Zr<sub>2</sub>Se (space group No. 58) by r²SCAN => Zr-projected ⟨ω<sub>ph</sub>⟩ 161 cm-1, Se-projected ⟨ω<sub>ph</sub>⟩ 176 cm-1